Simulation summary

Formula & Symmetry & Case & Method & Result \\
\hline
Ru & P63/mmc & solute Au on the (0001) surface, unreconstructed, with the B step (close-packed, with a triangular microfacet), on the vicinal (01-19) surface with terraces 10.5 Å wide on average, between A and B steps in turn, one Au per 8.1 Å of step, with Au as an adatom on the terrace, in an fcc hollow & PBEsol & height h above the ideal (unrelaxed) terrace 2.11 Å; d$_{min}$(Au-Ru) 2.67 Å \\
Ni & Fm$\bar{3}$m, No. 225 & cadmium impurity atom on the (111) facet, unreconstructed stepped (332) surface, 11.3 Å wide terraces, close-packed B steps with triangular microfacets, one first-layer Ni at the terrace center replaced by Cd every 7.3 Å parallel to the step & PBEsol & height h above the ideal (unrelaxed) terrace 0.70 Å; d$_{min}$(Cd-Ni) 2.59 Å \\